When a threefold-coordinated N with a dangling bond (bonded to three Ga) near SiO2/Al0.25Ga0.75N interfaces on polar Al0.25Ga0.75N faces (depth 1.1 Å in the Al0.25Ga0.75N, N-polar (000-1) face against SiO2, interface 2) is calculated with r2SCAN (remark: one site in one model; shallow levels aren't counted), the preferred charge state in the p-type limit (Fermi level at the Al0.25Ga0.75N VBM) is 0.00 e and the charge state with the lowest formation energy for E_F at the CBM of Al0.25Ga0.75N is -1 e.
We ran HISS on interstitial H near the Si3N4/Al0.25Ga0.75N interfaces on both polar faces (5.0 Å into the amorphous Si3N4 from interface 1, the metal face, (0001), of Al0.25Ga0.75N against Si3N4, bonded to 1 N at charge +1, bonded to 1 Si at charge -1) (remark: one site in one model; shallow levels aren't counted; its depth differs with its charge) and found that its preferred charge state in the p-type limit (Fermi level at the Al0.25Ga0.75N VBM) is 1 e and its charge state with the lowest formation energy for E_F at the CBM of Al0.25Ga0.75N is -1 e.